Q: What does TM give for Sr₂AuAg (space group P4/mmm)?
A: The average volume per atom is 27.9 Å^3/atom.